NiCuIn4, (101) film, about 7 Å thick ({111} on the underlying cubic axes), with Sn for the outermost In | PBEsol | ⟨dNN⟩: 2.633 Å | thickness d from the bottommost to the topmost atom: 5.325 Å | dNN between a substituted site and the rest of the film: 2.576 Å
Bi₃GaO₆ (bismuth gallium oxide) (No. 14), (001)-oriented surface, 8.1 Å thick film | PBEsol | ⟨dNN⟩: 2.023 Å | film thickness (nucleus to nucleus): 7.617 Å | shortest interatomic distance d_min: 1.892 Å
Cl₂PRh (No. 156), sheet, 1 layer thick | HSE06+D3 | ⟨dNN⟩: 2.200 Å | thickness d from the bottommost to the topmost atom: 4.588 Å | unit-cell edge length a: 3.472 Å
intermetallic Mg₆RhAg₂ (0001) surface (No. 164), 8.7 Å thick film | r2SCAN | ⟨dNN⟩: 2.717 Å | film thickness (nucleus to nucleus): 7.451 Å | shortest interatomic distance d_min: 2.524 Å